Within HSE06, Ni on Si's site in diamond cubic Si in Fd-3m (charge -2, spin 1, about C3v symmetry, nucleus: Si with 1 Ni at 2.26 Å and 3 Si at 2.35 to 2.37 Å, 2.26 Å from the atom with the most spin, mean of 3 alike) (remark: the isotropic part lacks core polarization) is found to have a ²⁹Si A-tensor principal component of least magnitude of -63.0 MHz, a ²⁹Si A-tensor principal component of second-largest magnitude of -63.8 MHz and a ²⁹Si HF tensor principal value Aii (largest in magnitude) of -78.8 MHz. Within PBEsol + Landauer transport, the hcp Ru(0001) / 7 atomic planes of bcc Ta(110) / hcp Ru(0001) junction (stack listed bottom to top, 11:9:11 surface unit cells, maximum strain 0.1%, twist between close-packed rows of successive crystals 5° then 5°) (remark: the same calculation in r2SCAN missed its lab check on sharp joins of pure metals; an idealized interface) is found to have a specific resistance of 1.25 fΩ m², an electron reflection coefficient R (mean) of 67.7 % and a ballistic Landauer conductance per unit area of 0.5426 ×10¹⁵ S/m². the aqueous SiF₃-OSiH₃ + HF + H₃O⁺ reaction (Si–O cleavage, SiO₂ cluster model) (1 M pre-complexed etchant, +3 explicit H2O, associative route) was studied in r2SCAN-D4/SMD//B3LYP-D4 (remark: this method missed its lab check), where its largest free energy barrier at 25 °C measured from the reactants or any preceding minimum equals 45.7 kJ mol⁻¹ and its log10 of the pseudo-first-order Eyring rate constant per bond in s⁻¹ at 25 °C and 1 mol/L preassociated etchant equals 4.8. Within ωB97M-V//ωB97X-D3(BJ), the gas-phase dissociative ionization e⁻ + GaHCl → GaH⁺ + Cl + 2 e⁻ (remark: not checked against measurements) is found to have a reaction threshold energy from thermochemistry at 0 K of 11.32 eV.